First-principles data

With GFN1-xTB (tight binding), we obtain for Pt₂SnTiS₈ (C2/m) (biaxially strained by +3.6% in the (001) plane, cell otherwise fixed) (remark: doubtful: it relaxed to a cell whose proportions differ from the given one's by over 8%) an electron effective mass m* of 1.14 m0.
Calculations on rock-salt SnP (Fm-3m) (+4.5% uniaxial strain along [001], other dimensions held) with PBEsol yield a density of states within about 0.2 eV of the Fermi energy of 0.338 states/eV per atom, a Fermi-surface average of vF of 13.05 10⁵ m/s, an E_strained − E_unstrained of 19.57 meV atom⁻¹ and a uniaxial stress σ (positive in tension) of 6.285 GPa.
Calculations on AlBaSiH (P3m1) (-1% equibiaxial strain in (0001)) with PBE yield a lattice strain Δd/d0 of the (0001) planes of 0.735 %.
With PBE, we obtain for SnGe₂Si₃N₈ (Pm) (-2.4% equibiaxial strain in (010)) a distance from Sn to its farthest first-shell neighbor of 2.030 angstrom and a lattice strain Δd/d0 of the (010) planes of 0.887 %.
With r2SCAN, we obtain for NaPb3 (P4/mmm) (-2.25% biaxial strain in the (110) plane) an average in-plane normal stress (+ tensile, − compressive) of -0.966 GPa.
With LDA, we obtain for ReMo₃Te₈ (Pmm2) a density of states within about 0.4 eV of the Fermi energy of 0.241 states/eV per atom.
Calculations on SnCuO₂ (P4mm) (uniaxial ε_[100] = -3%, ε⊥ = 0) with PW91 yield a density of states within about 0.2 eV of the Fermi energy of 0.382 states/eV per atom and a Fermi-surface average of vF of 3.733 10⁵ m/s.
Calculations on Mn₂P₂S₃Se₃ (R3) (biaxially strained by +3% in the (0001) plane, cell otherwise fixed) with rev-vdW-DF2 yield a magnetic moment per atom of 0.00 μB/atom.
Calculations on Pd (Fm-3m) with PBEsol yield a ρ_calc of 12.14 g cm⁻³, a mean NN distance of 2.741 angstrom, a lattice parameter along the a axis of 3.876 angstrom and a mean distance d_avg of the 12 nearest atoms from the Pd site of 2.741 angstrom. As measured, Pd (Fm-3m) has a density of 12.02 g/cm³ (at STP) and a = 3.89 Å (fcc).
Calculations on InLiCs₂I₆ (P4/mmm) with MACE-MPA-0 (machine-learned potential) (remark: doubtful: it relaxed to a cell whose proportions differ from the given one's by over 8%) yield a V/N of 45.7 A^3/atom.
With r2SCAN, we obtain for SnIn₂CuO₆ (P6̄m2) a density of states within about 0.2 eV of the Fermi energy of 0.090 states/eV per atom, a spin polarization near the Fermi level of -53.65 % and a maximum local spin moment of 0.718 μ_B.
Calculations on WNbSe₄ (P6̄m2) with PBE yield a density of states within about 0.2 eV of the Fermi energy of 0.452 states/eV per atom.